Within DFT-HSE06, Ge_Ga (site 5 of 5) in InGa5As4Sb2 in P3m1 (1 out of 15) is found to have a theoretical gap between the highest occupied and lowest unoccupied levels of 0.000 eV.
Within DFT-r2SCAN, a (001)-oriented slab of Ir6NiGa5 (~13 Å thick ({110} of the parent cubic lattice)) is found to have a magnetic moment of 0.16 μB/atom.
Neutral V_B in W2B in I4/mcm (24-atom cell, W-rich growth conditions) was studied in DFT-r2SCAN, where its defect formation enthalpy ΔHf equals 1.18 eV.
SrRhGe3(100) in I4mm (6.6 Å thick film) was studied in DFT-PBEsol, where its E_vac − EF equals 3.84 eV.
The (110) surface of TiSnS4 in Imma (10.0 Å film) was studied in DFT (LDA), where its electron affinity χ equals 5.47 eV.
The (110) surface of Pd5Cu4 in I4/mmm (5.7 Å film) was studied in DFT-HSE06, where its theoretical band-gap energy equals 0.00 eV.
Within r²SCAN+rVV10, Ca_Sr in SrCuCrAs2 in I-4m2 (1 out of 5) (remark: doubtful: it includes the strain energy of another functional's geometry) is found to have a substitution energy of 0.41 eV.
Sr2RuGa3 in P63/mmc was studied in PET-OMAD-S (machine-learned potential), where its V/N equals 20.9 Å^3/atom.
TaCo4Al3(100) in I4/mmm (8.2 Å thick film) was studied in DFT-r2SCAN, where its mean nearest-neighbour distance equals 2.462 Å, its slab thickness between the outermost nuclei equals 6.201 Å and its smallest interatomic separation equals 2.406 Å.
ordered GaP0.2Sb0.8(100) in Imm2 (6.3 Å thick film) was studied in HLE17, where its electron affinity χ equals 5.08 eV.
MoVSe4 in Pmma was studied in r²SCAN+rVV10, where its length of lattice vector a equals 12.85 Å, its unit cell dimension b equals 3.306 Å and its lattice parameter c equals 5.782 Å.
Within DFT-r2SCAN, SrPdF6 in R-3m is found to have a theoretical largest gap near EF of 2.467 eV and a theoretical gap between the highest occupied and lowest unoccupied levels of 2.467 eV.